First-principles data

formula	case	method	remark	interfacial N–V contact density (N in the film, V in the electrode) [per nm²]	minimum distance between N in the film and V in the electrode [Å]	mean contact distance between the film's nitrogen and the electrode's vanadium atoms [Å]	interfacial Ga–V contact density (Ga in the film, V in the electrode) [per nm²]	minimum distance between Ga in the film and V in the electrode [Å]	mean contact distance between the film's gallium and the electrode's vanadium atoms [Å]
V(110)/wz-GaN(0001)/V(110) heterostructure under short-circuit conditions	8 cation planes thick, bcc V strained to fit the film, single domain, at the interface that the polarization points away from	r2SCAN+rVV10	not checked against measurements; an interface reacted	39.9	1.88	2.02	32.8	2.49	2.80